We ran ωB97M-V//r2SCAN+rVV10 on the reaction In(CH3)3(g) + H* → In(CH3)2* + CH4(g) (exchange with a surface group; the molecule's C atom bonds to the surface group's H atom, and the rest of the molecule stays on the surface) at a surface P atom on H:InP(001)-2×2 (1 H atom per dimer, A_cell = 1.39 nm²) (remark: not checked against measurements) and found that its activation barrier relative to the adsorbed state is 1.31 eV, its energy of the transition state above the separated reactants is 0.28 eV and its activation energy of the reverse reaction starting from the adsorbed products is 1.48 eV.

When the reaction APTES → C9H22NO3Si* + H* (by N-H scission, opening one of the surface's Si-O bonds; APTES = (3-aminopropyl)triethoxysilane) on methylated amorphous SiO2 (a model of SiOCH), with 2.8 Si-CH3 and 1.4 OH per nm² (1.45 nm² cell) is calculated with r2SCAN+rVV10 (remark: this method missed its lab check on barriers; one patch of a glass that a learned potential made; the slab may have a lower form), the activation energy from the adsorbed state is 1.34 eV and the saddle-point energy relative to the isolated reactants is -0.10 eV.

We ran rev-vdW-DF2//r2SCAN+rVV10 on the reaction GeH3* → GeH2* + H* (decomposition of an adsorbed fragment; the group's H moves to a surface Si atom that is two bonds from its site, and its Ge atom bonds to a surface Si atom that is bonded to its site) at the two atoms of one dimer (Si-GeH3 and Si-H) on otherwise clean Si(001)-2×1 with in-plane strain ε∥ = +3.0% (2.51 nm² surface cell) (remark: r2SCAN+rVV10 missed its lab check on barriers; a bare dimer is flat rather than buckled in some state; on this stretched face a flat dimer may be lower; the path was followed in a higher electronic state) and found that its forward reaction barrier, E_a,fwd is 0.56 eV and its ΔE‡_rev is 0.53 eV.

We ran ωB97M-V//r2SCAN+rVV10 with a CCSD(T) cluster correction on the reaction H2O(g) → OH* + H* (dissociative adsorption) at the two atoms of one dimer (bare Ge and bare Ge) on otherwise H-covered Si(001)-2×1 (2.36 nm² cell) (remark: r2SCAN+rVV10 missed its lab check on barriers) and found that its activation barrier relative to the adsorbed state is 0.81 eV, its energy of the transition state above the separated reactants is 0.25 eV and its ΔE‡_rev is 1.73 eV.